First-principles data

Ca5SrO6 (C2/m, monoclinic) by r2SCAN meta-GGA -> Sr RMS displacement per axis at 298 K 0.069 Å, Ca RMS displacement per axis at 298 K 0.073 Å, O RMS displacement per axis at 298 K 0.079 Å
ordered Sc2Se2.5S0.5 (C2/m, monoclinic) by r2SCAN meta-GGA -> Sc RMS displacement per axis at 298 K 0.095 Å, Se RMS displacement per axis at 298 K 0.096 Å, S RMS displacement per axis at 298 K 0.087 Å
Mg3As2O8 (P2_1/c, monoclinic) by r2SCAN meta-GGA -> Mg RMS displacement per axis at 298 K 0.084 Å, As RMS displacement per axis at 298 K 0.072 Å, O RMS displacement per axis at 298 K 0.093 Å
Ho2O3 (C2/m) by r2SCAN meta-GGA -> Ho RMS displacement per axis at 298 K 0.067 Å, O RMS displacement per axis at 298 K 0.081 Å
HfY3N4 (Cmmm, orthorhombic) by r2SCAN meta-GGA -> Y RMS displacement per axis at 298 K 0.054 Å, Hf RMS displacement per axis at 298 K 0.057 Å, N RMS displacement per axis at 298 K 0.066 Å
SrI2 (Pnma, orthorhombic) by r²SCAN+rVV10 -> Sr RMS displacement per axis at 298 K 0.141 Å, I RMS displacement per axis at 298 K 0.143 Å
SnFeCu2S4 (I-42m, tetragonal) by r2SCAN meta-GGA -> Cu RMS displacement per axis at 298 K 0.124 Å, Fe RMS displacement per axis at 298 K 0.101 Å, Sn RMS displacement per axis at 298 K 0.095 Å, S RMS displacement per axis at 298 K 0.097 Å
Na4Al3Si3O12I (P-43n) by r2SCAN meta-GGA -> Na RMS displacement per axis at 298 K 0.141 Å, Al RMS displacement per axis at 298 K 0.079 Å, Si RMS displacement per axis at 298 K 0.076 Å, O RMS displacement per axis at 298 K 0.106 Å, I RMS displacement per axis at 298 K 0.176 Å
CrIn2F5 (P-1, triclinic) by r²SCAN+U+rVV10 -> In RMS displacement per axis at 298 K 0.166 Å, Cr RMS displacement per axis at 298 K 0.108 Å, F RMS displacement per axis at 298 K 0.143 Å
UCd2O5 (C2/c, monoclinic) by r2SCAN meta-GGA -> Cd RMS displacement per axis at 298 K 0.111 Å, U RMS displacement per axis at 298 K 0.077 Å, O RMS displacement per axis at 298 K 0.117 Å
ordered MgHf0.5Zr0.5N2 (P2/m, monoclinic) by r2SCAN meta-GGA -> Mg RMS displacement per axis at 298 K 0.074 Å, Hf RMS displacement per axis at 298 K 0.055 Å, Zr RMS displacement per axis at 298 K 0.056 Å, N RMS displacement per axis at 298 K 0.061 Å
orthorhombic SnCa2 by r2SCAN meta-GGA -> Ca RMS displacement per axis at 298 K 0.126 Å, Sn RMS displacement per axis at 298 K 0.114 Å
GaAgSe2 (P-4m2, tetragonal) by r²SCAN+rVV10 -> Ag RMS displacement per axis at 298 K 0.202 Å, Ga RMS displacement per axis at 298 K 0.118 Å, Se RMS displacement per axis at 298 K 0.131 Å
AlAsTe (Pca2_1, orthorhombic) by r2SCAN meta-GGA -> Al RMS displacement per axis at 298 K 0.098 Å, As RMS displacement per axis at 298 K 0.082 Å, Te RMS displacement per axis at 298 K 0.081 Å
RbEuS2O8 (C2/c, monoclinic) by r2SCAN meta-GGA -> Rb RMS displacement per axis at 298 K 0.147 Å, Eu RMS displacement per axis at 298 K 0.103 Å, S RMS displacement per axis at 298 K 0.100 Å, O RMS displacement per axis at 298 K 0.122 Å
Li4PbO4 (Cmcm) by r2SCAN meta-GGA -> Li RMS displacement per axis at 298 K 0.104 Å, Pb RMS displacement per axis at 298 K 0.080 Å, O RMS displacement per axis at 298 K 0.089 Å
W2Y2O7 (C2/m, monoclinic) by r²SCAN+U -> Y RMS displacement per axis at 298 K 0.074 Å, W RMS displacement per axis at 298 K 0.054 Å, O RMS displacement per axis at 298 K 0.076 Å
AlBaGeH (P3m1, trigonal) by r2SCAN meta-GGA -> Ba RMS displacement per axis at 298 K 0.094 Å, Al RMS displacement per axis at 298 K 0.089 Å, Ge RMS displacement per axis at 298 K 0.093 Å, H RMS displacement per axis at 298 K 0.150 Å
AgSiBO4 (I-4, tetragonal) by r2SCAN meta-GGA -> Ag RMS displacement per axis at 298 K 0.098 Å, Si RMS displacement per axis at 298 K 0.062 Å, B RMS displacement per axis at 298 K 0.071 Å, O RMS displacement per axis at 298 K 0.085 Å
SrO2H2 (Pnma, orthorhombic) by r2SCAN meta-GGA -> Sr RMS displacement per axis at 298 K 0.095 Å, O RMS displacement per axis at 298 K 0.113 Å, H RMS displacement per axis at 298 K 0.183 Å
Pt3Si (Pnma) by r2SCAN meta-GGA -> Pt RMS displacement per axis at 298 K 0.082 Å, Si RMS displacement per axis at 298 K 0.086 Å
SiPN3 (Cc, monoclinic) by r2SCAN meta-GGA -> Si RMS displacement per axis at 298 K 0.053 Å, P RMS displacement per axis at 298 K 0.051 Å, N RMS displacement per axis at 298 K 0.067 Å
Li2Cs2SiO4 (P-1, triclinic) by r2SCAN meta-GGA -> Cs RMS displacement per axis at 298 K 0.136 Å, Li RMS displacement per axis at 298 K 0.117 Å, Si RMS displacement per axis at 298 K 0.090 Å, O RMS displacement per axis at 298 K 0.114 Å
Bi2Ag4O5 (Pnna, orthorhombic) by r2SCAN meta-GGA -> Ag RMS displacement per axis at 298 K 0.129 Å, Bi RMS displacement per axis at 298 K 0.105 Å, O RMS displacement per axis at 298 K 0.126 Å